DFT results

Task: estimate the rev-vdW-DF2 result for N₂ adsorbed on Ru(0001) precovered with 1.3 dmpd per nm² (1.59 nm² cell, dmpd: 2,4-dimethylpentadienyl).
Answer: d_min(N–Ru), adsorbate N to surface Ru 1.95 Å and N-N bond length of the adsorbed species 1.12 Å